Computed values

At the ωB97M-V/SMD//B3LYP-D4 level, the second saddle point on the path by which HF and H<sub>3</sub>O⁺ together cleave the Si–N bond of the SiCN model compound Si(OH)<sub>3</sub>-NHCH<sub>3</sub> in water (3 further explicit waters, etchant at 1 mol/L, its parts already together, associative path; at this point: Si-N breaks and H transfer) shows a Wiberg bond index of the Si–N bond to the leaving group of 0.09, a net atomic charge of the silicon centre from intrinsic atomic orbitals of 1.98 e and an intrinsic atomic orbital (IAO) charge of the departing nitrogen of -0.69 e.
At the ωB97M-V/SMD//B3LYP-D4 level, the intermediate in the aqueous cleavage of the Si-N bond of Si(NH2)2-NH in the ring Si(NH2)2NH(SiH2NH) (a cluster model of silicon nitride) by OH⁻ (3 further explicit waters, etchant at 1 mol/L, associative path; at this point: adduct) shows a Wiberg bond index of the Si–N bond to the leaving group of 0.70, a net atomic charge of the silicon centre from intrinsic atomic orbitals of 1.70 e, an intrinsic atomic orbital (IAO) charge of the departing nitrogen of -1.19 e and a Si-O WBO (newly formed bond) of 0.55.
According to ωB97M-V/SMD//B3LYP-D4, the second intermediate in the aqueous cleavage of the Si-N bond of Si(NH2)2(OH)-NHSiH3 (a cluster model of silicon nitride) by HO2⁻ (keeping its O-O bond) (3 further explicit waters, etchant at 1 mol/L, associative path; at this point: adduct) has a Wiberg bond index of the Si–N bond to the leaving group of 0.43, a net atomic charge of the silicon centre from intrinsic atomic orbitals of 1.73 e and an intrinsic atomic orbital (IAO) charge of the departing nitrogen of -0.98 e.
At the ωB97M-V/SMD//B3LYP-D4 level, the first transition state in the aqueous cleavage of the Si-N bond of SiH2(NH2)-NHSiH3 (a cluster model of hydrogen-rich nitride or polysilazane) by HF (3 further explicit waters, etchant at 1 mol/L, associative path; at this point: Si-F forms) shows a Wiberg bond index of the Si–N bond to the leaving group of 0.89, a net atomic charge of the silicon centre from intrinsic atomic orbitals of 1.26 e, an intrinsic atomic orbital (IAO) charge of the departing nitrogen of -1.17 e and a WBI(Si–F, forming) of 0.06.
According to ωB97M-V/SMD//B3LYP-D4, the second reaction intermediate for Si–N bond cleavage by HF in the silicon nitride cluster model Si(NH<sub>2</sub>)(OH)<sub>2</sub>-NHSiH<sub>3</sub> in aqueous solution (3 further explicit waters, etchant at 1 mol/L, associative path; at this point: adduct) has a Wiberg bond index of the Si–N bond to the leaving group of 0.47, a net atomic charge of the silicon centre from intrinsic atomic orbitals of 1.88 e, an intrinsic atomic orbital (IAO) charge of the departing nitrogen of -0.96 e and a Si-F WBO (newly formed bond) of 0.56.
At the ωB97M-V/SMD//B3LYP-D4 level, the second transition state for Si-N bond cleavage in the silicon nitride cluster model SiF<sub>3</sub>-N(SiH<sub>3</sub>)<sub>2</sub> by HCl in water (3 further explicit waters, etchant at 1 mol/L, its parts already together, associative path; at this point: H transfer) shows a Wiberg bond index of the Si–N bond to the leaving group of 0.75, a net atomic charge of the silicon centre from intrinsic atomic orbitals of 1.97 e and an intrinsic atomic orbital (IAO) charge of the departing nitrogen of -1.33 e.
At the ωB97M-V/SMD//B3LYP-D4 level, the first transition state in the aqueous cleavage of the Si-N bond of Si(NH2)-NH at a corner of the cage Si4(NH)6, whose other corners bear H (a cluster model of silicon nitride) by water (3 further explicit waters, in pure water, associative path; at this point: Si-O forms and H transfer) shows a Wiberg bond index of the Si–N bond to the leaving group of 0.53, a net atomic charge of the silicon centre from intrinsic atomic orbitals of 1.71 e, an intrinsic atomic orbital (IAO) charge of the departing nitrogen of -0.95 e and a WBI(Si–O, forming) of 0.15.
According to ωB97M-V/SMD//B3LYP-D4, the sixth intermediate in the aqueous cleavage of the Si-N bond of Si(NH2)2(OH)-NHSiH3 (a cluster model of silicon nitride) by acetic acid (3 further explicit waters, etchant at 1 mol/L, associative path; at this point: adduct) has a Wiberg bond index of the Si–N bond to the leaving group of 0.39, a net atomic charge of the silicon centre from intrinsic atomic orbitals of 1.74 e and an intrinsic atomic orbital (IAO) charge of the departing nitrogen of -0.92 e.
According to ωB97M-V/SMD//B3LYP-D4, the third intermediate in the aqueous cleavage of the Si-N bond of SiF3-NHSiH3 (a cluster model of silicon nitride) by water (helped by NH4⁺) (3 further explicit waters, etchant at 1 mol/L, associative path; at this point: adduct) has a Wiberg bond index of the Si–N bond to the leaving group of 0.44, a net atomic charge of the silicon centre from intrinsic atomic orbitals of 2.00 e, an intrinsic atomic orbital (IAO) charge of the departing nitrogen of -0.94 e and a Si-O WBO (newly formed bond) of 0.74.
According to ωB97M-V/SMD//B3LYP-D4, the first intermediate in the aqueous cleavage of the Si-N bond of Si(OH)3-NH2 (a cluster model of silicon nitride) by NH2OH (by its O) (3 further explicit waters, etchant at 1 mol/L, associative path; at this point: adduct) has a Wiberg bond index of the Si–N bond to the leaving group of 0.41, a net atomic charge of the silicon centre from intrinsic atomic orbitals of 1.81 e and an intrinsic atomic orbital (IAO) charge of the departing nitrogen of -0.76 e.
According to ωB97M-V/SMD//B3LYP-D4, the first intermediate in the aqueous cleavage of the Si-N bond of Si(NHSiH3)2F-NHSiH3 (a cluster model of silicon nitride) by F⁻ with NH4⁺ (3 further explicit waters, etchant at 1 mol/L, its parts already together, associative path; at this point: adduct) has a Wiberg bond index of the Si–N bond to the leaving group of 0.68, a net atomic charge of the silicon centre from intrinsic atomic orbitals of 1.81 e and an intrinsic atomic orbital (IAO) charge of the departing nitrogen of -1.16 e.
At the ωB97M-V/SMD//B3LYP-D4 level, the fourth transition state in the aqueous cleavage of the Si-N bond of Si(NHSiH3)2F-NHSiH3 (a cluster model of silicon nitride) by water (helped by ethylenediamine) (3 further explicit waters, etchant at 1 mol/L, associative path; at this point: Si-N breaks and H transfer) shows a Wiberg bond index of the Si–N bond to the leaving group of 0.33, a net atomic charge of the silicon centre from intrinsic atomic orbitals of 1.78 e and an intrinsic atomic orbital (IAO) charge of the departing nitrogen of -0.94 e.
According to ωB97M-V/SMD//B3LYP-D4, the first transition state in the aqueous cleavage of the Si-N bond of Si(NH2)3-NHSiH3 (a cluster model of silicon nitride) by OH⁻ with N(CH3)4⁺ (3 further explicit waters, etchant at 1 mol/L, its parts already together, associative path; at this point: Si-O forms) has a Wiberg bond index of the Si–N bond to the leaving group of 0.76, a net atomic charge of the silicon centre from intrinsic atomic orbitals of 1.72 e, an intrinsic atomic orbital (IAO) charge of the departing nitrogen of -1.18 e and a WBI(Si–O, forming) of 0.12.
According to ωB97M-V/SMD//B3LYP-D4, the fifth transition state in the aqueous cleavage of the Si-N bond of Si(NH2)2F-N(SiH3)2 (a cluster model of silicon nitride) by acid hydrolysis with H3O⁺ (3 further explicit waters, etchant at 1 mol/L, associative path; at this point: 3 H transfers) has a Wiberg bond index of the Si–N bond to the leaving group of 0.56, a net atomic charge of the silicon centre from intrinsic atomic orbitals of 1.79 e and an intrinsic atomic orbital (IAO) charge of the departing nitrogen of -1.28 e.
At the ωB97M-V/SMD//B3LYP-D4 level, the third transition state in the aqueous cleavage of the Si-N bond of Si(NHSiH3)3-NH2 (a cluster model of silicon nitride) by water (helped by NH3) (3 further explicit waters, etchant at 1 mol/L, associative path; at this point: Si-N breaks) shows a Wiberg bond index of the Si–N bond to the leaving group of 0.20, a net atomic charge of the silicon centre from intrinsic atomic orbitals of 1.73 e and an intrinsic atomic orbital (IAO) charge of the departing nitrogen of -0.80 e.
At the ωB97M-V/SMD//B3LYP-D4 level, the second transition state in the aqueous cleavage of the Si-N bond of Si(OH)2-NH in the ring Si(OH)2NH(SiH2NH) (a cluster model of silicon nitride) by OH⁻ (3 further explicit waters, etchant at 1 mol/L, associative path; at this point: Si-N breaks and 2 H transfers) shows a Wiberg bond index of the Si–N bond to the leaving group of 0.43, a net atomic charge of the silicon centre from intrinsic atomic orbitals of 1.79 e and an intrinsic atomic orbital (IAO) charge of the departing nitrogen of -1.11 e.
At the ωB97M-V/SMD//B3LYP-D4 level, the first transition state in the aqueous cleavage of the Si-N bond of Si(OSiH3)(NH2)2-NHSiH3 (a cluster model of silicon oxynitride) by HF (3 further explicit waters, etchant at 1 mol/L, associative path; at this point: Si-F forms) shows a Wiberg bond index of the Si–N bond to the leaving group of 0.80, a net atomic charge of the silicon centre from intrinsic atomic orbitals of 1.82 e, an intrinsic atomic orbital (IAO) charge of the departing nitrogen of -1.19 e and a WBI(Si–F, forming) of 0.09.
At the ωB97M-V/SMD//B3LYP-D4 level, the first transition state in the aqueous cleavage of the Si-N bond of Si(NHSiH3)2(OH)-NHSiH3 (a cluster model of silicon nitride) by water (helped by H2PO4⁻) (3 further explicit waters, etchant at 1 mol/L, associative path; at this point: Si-O forms) shows a Wiberg bond index of the Si–N bond to the leaving group of 0.56, a net atomic charge of the silicon centre from intrinsic atomic orbitals of 1.78 e, an intrinsic atomic orbital (IAO) charge of the departing nitrogen of -0.98 e and a WBI(Si–O, forming) of 0.16.
According to ωB97M-V/SMD//B3LYP-D4, the second transition state in the aqueous cleavage of the Si-N bond of Si(OH)3-NHSiH3 (a cluster model of silicon nitride) by water (helped by H3PO4) (3 further explicit waters, etchant at 1 mol/L, associative path; at this point: H transfer) has a Wiberg bond index of the Si–N bond to the leaving group of 0.40, a net atomic charge of the silicon centre from intrinsic atomic orbitals of 1.85 e and an intrinsic atomic orbital (IAO) charge of the departing nitrogen of -0.94 e.
According to ωB97M-V/SMD//B3LYP-D4, the seventh transition state in the aqueous cleavage of the Si-N bond of Si(NH2)2(OH)-N(SiH3)2 (a cluster model of silicon nitride) by water (helped by H3PO4) (3 further explicit waters, etchant at 1 mol/L, associative path; at this point: H transfer) has a Wiberg bond index of the Si–N bond to the leaving group of 0.56, a net atomic charge of the silicon centre from intrinsic atomic orbitals of 1.74 e and an intrinsic atomic orbital (IAO) charge of the departing nitrogen of -1.28 e.
At the ωB97M-V/SMD//B3LYP-D4 level, the second transition state in the aqueous cleavage of the Si-N bond of Si(NHSiH3)2(OH)-NHSiH3 (a cluster model of silicon nitride) by HF2⁻ with NH4⁺ (3 further explicit waters, etchant at 1 mol/L, its parts already together, associative path; at this point: Si-N breaks) shows a Wiberg bond index of the Si–N bond to the leaving group of 0.13, a net atomic charge of the silicon centre from intrinsic atomic orbitals of 1.84 e and an intrinsic atomic orbital (IAO) charge of the departing nitrogen of -1.00 e.
At the ωB97M-V/SMD//B3LYP-D4 level, the second intermediate in the aqueous cleavage of the Si-N bond of Si(NH2)3-NHSiH3 (a cluster model of silicon nitride) by NH2O⁻ (3 further explicit waters, etchant at 1 mol/L, associative path; at this point: adduct) shows a Wiberg bond index of the Si–N bond to the leaving group of 0.35, a net atomic charge of the silicon centre from intrinsic atomic orbitals of 1.71 e, an intrinsic atomic orbital (IAO) charge of the departing nitrogen of -0.97 e and a Si-O WBO (newly formed bond) of 0.56.
At the ωB97M-V/SMD//B3LYP-D4 level, the first intermediate on the aqueous Si–N cleavage pathway for NH<sub>3</sub>-assisted water attack on the silicon nitride cluster Si(NH<sub>2</sub>)<sub>3</sub>-NH<sub>2</sub> (3 further explicit waters, etchant at 1 mol/L, associative path; at this point: adduct) shows a Wiberg bond index of the Si–N bond to the leaving group of 0.57, a net atomic charge of the silicon centre from intrinsic atomic orbitals of 1.69 e, an intrinsic atomic orbital (IAO) charge of the departing nitrogen of -0.98 e and a Si-O WBO (newly formed bond) of 0.48.
At the ωB97M-V/SMD//B3LYP-D4 level, the first intermediate of Si-N bond cleavage by H<sub>2</sub>PO<sub>4</sub>⁻ in the silicon nitride cluster model SiF<sub>3</sub>-N(SiH<sub>3</sub>)<sub>2</sub> in aqueous solution (3 further explicit waters, etchant at 1 mol/L, associative path; at this point: adduct) shows a Wiberg bond index of the Si–N bond to the leaving group of 0.76, a net atomic charge of the silicon centre from intrinsic atomic orbitals of 1.98 e, an intrinsic atomic orbital (IAO) charge of the departing nitrogen of -1.34 e and a Si-O WBO (newly formed bond) of 0.35.